Calculated properties

At the r2SCAN+rVV10 level, Nb2TeSI2 (space group #44) shows a magnetization M of 0.00 Bohr magnetons per atom.

According to vdW-DF3-opt2, titanium dioxide(B) (space group #12) has a magnetization M of 0.00 Bohr magnetons per atom.

At the r²SCAN level, CsHgScSe3 (space group #63) shows a magnetization M of 0.00 Bohr magnetons per atom.

At the GGA-PBEsol level, BaPt2Bi2 (space group I4/mmm) shows a magnetization M of 0.00 Bohr magnetons per atom.

According to r2SCAN+rVV10, SrSb3 (space group Pm-3m) has a magnetization M of 0.00 Bohr magnetons per atom.

According to r2SCAN+rVV10, LiMnP (space group #129) has a magnetization M of 0.00 Bohr magnetons per atom.

According to r²SCAN, LaCu2Sb2 (space group #129) has a magnetization M of 0.00 Bohr magnetons per atom.

At the r²SCAN level, Cu2BeGeS4 (space group I-42m) shows a magnetization M of 0.00 Bohr magnetons per atom.

At the r²SCAN level, CaTi3Bi4 (space group #69) shows a magnetization M of 0.00 Bohr magnetons per atom.

According to r²SCAN, Y2(CO3)2(SO4) (space group Fdd2) has a magnetization M of 0.00 Bohr magnetons per atom.

According to r²SCAN, TlF3 (thallium(III) fluoride) (space group #167) has a magnetization M of 0.00 Bohr magnetons per atom.

At the r²SCAN level, LuPdIn (space group P-62m) shows a magnetization M of 0.00 Bohr magnetons per atom.